When Ag3PSe4 [C2] is calculated with r²SCAN+rVV10, the energy of formation is -0.13 eV per atom.

When La2ZnTiO6 [P2_1/c] is calculated with HSE, the energy of formation is -3.12 eV per atom.

We ran HSE on K2CdSnTe2Se2 [Fmm2] and found that its energy of formation is -0.84 eV per atom.

We ran r²SCAN on CuZnS2 [I-42d] and found that its energy of formation is -0.57 eV per atom.

We ran r²SCAN+rVV10 on ordered MgTe0.75Se0.25 [P-4m2] and found that its energy of formation is -1.12 eV per atom.

When α-cristobalite GeO2 [P4_12_12] is calculated with r²SCAN, the energy of formation is -1.75 eV per atom. Experiment gives GeO2 (amorphous) a formation enthalpy of -128.4 kcal/mol (298 K).

When ThMnB4 [Pbam] is calculated with r²SCAN, the energy of formation is -0.55 eV per atom.

We ran r²SCAN on V2Mn5Co2Al3 [I4mm] and found that its energy of formation is -0.35 eV per atom.

We ran r²SCAN on NaLi2BaYCd2Sb4 [P2_1/m] and found that its energy of formation is -0.82 eV per atom.

We ran r²SCAN+rVV10 on KMoF7 [R3] and found that its energy of formation is -2.87 eV per atom.

We ran r²SCAN on In2Si2O7 [Fd-3m] and found that its energy of formation is -2.40 eV per atom.

When FeZr2(PO4)3 [R-3c] is calculated with r²SCAN+U, the energy of formation is -2.82 eV per atom.

We ran SCAN on VO2(R) and found that its energy of formation is -2.66 eV per atom. Measurements on it find a formation enthalpy of -713 kJ/mol (tetragonal).

We ran r²SCAN on Co2Ti10CN4I3 [P-4m2] and found that its energy of formation is -1.12 eV per atom.

When KLaMn2O6 [Fm-3m] is calculated with r²SCAN+U, the energy of formation is -2.36 eV per atom.

We ran GGA-PBEsol on Ba2Pd [P4/mmm] and found that its energy of formation is -0.33 eV per atom.